Calculated properties

non-SCC DFTB+LJ (tight binding) gives a two-dimensional crystal of rhombohedral BN (4-layer) a mean electron effective mass of 0.54 m_e.
PBE+D3(BJ) predicts that MoSSe (space group Imm2) (remark: doubtful) has a mean electron effective mass of 0.54 m_e.
PBE+D3(BJ) gives Bi4S3Se3 (space group C2/m) (remark: doubtful: the gap is so narrow that the bands may be inverted) a mean electron effective mass of 0.15 m_e.
PBE+D3(BJ) gives GaAlIn2O6 (space group Cm) a mean electron effective mass of 0.23 m_e.
r2SCAN+D3(BJ) gives a two-dimensional crystal of Sn3Se4S2 (space group P-1) (2-layer) (remark: doubtful) a mean electron effective mass of 0.34 m_e.
PBE+D3(BJ) gives a two-dimensional crystal of tetragonal SnBaF4 (2-layer) a mean electron effective mass of 0.46 m_e.
rev-vdW-DF2 gives a two-dimensional crystal of MgCl2 (space group Pmma) (2-layer) a mean electron effective mass of 0.37 m_e.
DFT (PBEsol) predicts that Hf2Si3GeN8 (space group Cm) has a mean electron effective mass of 0.38 m_e.
PBE+D3(BJ) gives a two-dimensional crystal of GaInSSe (space group R3m) (1L nanosheet) a mean electron effective mass of 0.20 m_e.
DFT (PBEsol) gives CdZn7S2Se2Te4 (space group Pm) a mean electron effective mass of 0.09 m_e.
DFT (LDA) gives Mo2S3Se (space group Cm) (remark: doubtful) a mean electron effective mass of 0.63 m_e.
DFT (r2SCAN) predicts that TaCu3SeS3 (space group R3m) has a mean electron effective mass of 1.16 m_e.
PBEsol+D3(BJ) predicts that AlInP2 (space group Cm) (remark: doubtful) has a mean electron effective mass of 0.22 m_e.
Experiment gives MoS2 (P63/mmc) an electron mass of 0.85 m_e (approximate, electron-doped surface layer, density of order 1e13 cm-2, ARPES). PBE+D3(BJ) predicts that 3R-MoS2 has a mean electron effective mass of 0.62 m_e.
DFT (LDA) predicts that a two-dimensional crystal of delta-GaSe (1L nanosheet) has a mean electron effective mass of 0.14 m_e.
DFT (r2SCAN) gives GaAlLi2O4 (space group C222_1) a mean electron effective mass of 0.45 m_e.
PBEsol+D3(BJ) predicts that a two-dimensional crystal of Bi2Sb4Se6Te3 (space group C2/m) (2-layer) has a mean electron effective mass of 0.10 m_e.
DFT (PBEsol) predicts that AlGa2In5P8 (space group Pm) has a mean electron effective mass of 0.09 m_e.
DFT (LDA) predicts that ZrHfSc4Ba2O12 (space group Pm) has a mean electron effective mass of 1.37 m_e.
rev-vdW-DF2 predicts that MoWO6 (space group Pmn2_1) has a mean electron effective mass of 0.76 m_e.
GLLB-SC predicts that Ga2In2P3As (space group Amm2) has a mean electron effective mass of 0.09 m_e.
rev-vdW-DF2 gives a sheet of WMoSeTe3 (space group C2/m) (1 layer) (remark: doubtful) a mean electron effective mass of 0.49 m_e.
optB88-vdW gives TiHfN2Br2 (space group P2_1/m) (remark: doubtful) a mean electron effective mass of 0.52 m_e.
PBE+D3(BJ) gives a two-dimensional crystal of hexagonal GaS (1L nanosheet) a mean electron effective mass of 0.53 m_e.
DFT (r2SCAN) predicts that In3AlBP5 (space group Cm) has a mean electron effective mass of 0.34 m_e.
MS2 predicts that Ca2AsBr (space group P3m1) (remark: doubtful) has a mean electron effective mass of 0.76 m_e.
DFT (PBEsol) gives Al4GaScIn2O12 (space group P1) (remark: doubtful: it relaxed to a cell whose proportions differ from the given one's by over 8%) a mean electron effective mass of 0.33 m_e.
DFT (PBE) gives TiHfPbSrO6 (space group Pmmm) a mean electron effective mass of 0.73 m_e.
DFT (r2SCAN) predicts that a two-dimensional crystal of CdGeCl6 has a mean electron effective mass of 4.53 m_e.
DFT (PBE) gives InScSiGeO7 (space group P1) a mean electron effective mass of 0.44 m_e.
PBE+D3(BJ) gives a two-dimensional crystal of epsilon-InSe (1L nanosheet) a mean electron effective mass of 0.18 m_e.
DFT (PBE) gives Si6SnGe5 (space group P31m) (remark: doubtful: the gap is so narrow that the bands may be inverted) a mean electron effective mass of 0.35 m_e.